Simulation summary

formula & symmetry & theory & Sr RMS displacement per axis at 298 K [Å] & Mg RMS displacement per axis at 298 K [Å] & Ge RMS displacement per axis at 298 K [Å] & N RMS displacement per axis at 298 K [Å] \\
\hline
Sr$_3$MgGeN$_4$ & Pnna, #52 & r2SCAN meta-GGA & 0.088 & 0.077 & 0.068 & 0.088 \\